RbLi2InCl6 [R-3], neutral In interstitial, 30-atom cell, from the pure elements
functional: PBEsol
formation energy E_f: 1.43 eV

In₆GaSb₇ [P1], neutral Li interstitial (Liᵢ), relative to the pure elements, supercell of 28 atoms
functional: PBEsol
remark: doubtful
formation energy E_f: -0.49 eV

Be₂CdHgTe₄ [I4̄], neutral Te vacancy (V_Te), relative to the pure elements, supercell of 40 atoms
functional: PET-OMAD-S (machine-learned potential)
formation energy E_f: 2.30 eV

Ga₆AsSb₅ [C2], neutral antisite Sb on the Ga sublattice (Sb_Ga) (site 3 of 3), relative to the pure elements, supercell of 36 atoms
functional: r2SCAN
remark: doubtful
formation energy E_f: 2.04 eV

Y₂GeCl₂ [R3̄m], neutral H interstitial (Hᵢ), relative to the pure elements, supercell of 35 atoms
functional: r2SCAN+D3(BJ)-ATM
formation energy E_f: 0.39 eV

TiW [R3], neutral O interstitial (Oᵢ), W-rich case, periodic cell with 32 atoms
functional: PBEsol
formation energy E_f: -3.06 eV

AuAg₁₄Bi [Amm2], neutral Ag vacancy (V_Ag) (site 2 of 7), relative to the pure elements, supercell of 32 atoms
functional: r2SCAN+rVV10
formation energy E_f: 1.07 eV

Ti₃SiO₈ [Cm], neutral O vacancy (V_O) (site 6 of 8), relative to the pure elements, supercell of 36 atoms
functional: PBEsol
formation energy E_f: 5.06 eV